An In atom (neighbours O at 2.14, 2.15, 2.18, 2.25 and 2.31 Å; nearest metal Ga at 3.13 Å; 2.06 Å from the defect) at an O vacancy with one H 2.1 Å away (charge 0; as H on metal; the missing O was bonded to 2 In and 1 Zn; the metals nearest to the vacant site are In at 2.1 Å, In at 2.1 Å, Zn at 2.4 Å, Zn at 3.6 Å and Zn at 3.6 Å) in amorphous InGaZnO4 with a low mass density of 5.53 g cm⁻³ was studied in DFT (r2SCAN) (remark: not checked against measurements; a learned potential made the glass; the structure isn't a minimum in HSE06; it may ionize in a larger cell; this method's Ga and In couplings were 30 to 70% too small in two measured radicals; the isotropic part lacks core polarization; this form is never the stable one in HSE06), where its a_iso(¹¹⁵In) equals 1416 MHz, its ¹¹⁵In hyperfine coupling tensor principal component (smallest in magnitude) equals 1381 MHz, its principal value of A(¹¹⁵In) with the second-largest magnitude equals 1383 MHz and its largest-magnitude principal value of the ¹¹⁵In hyperfine tensor equals 1484 MHz.